{"compound": "PoAlGaTe₄", "space_group": "I4̄", "method": "DFT (r2SCAN)", "orientationally averaged effective hole mass (harmonic average) [m_0]": 1.022}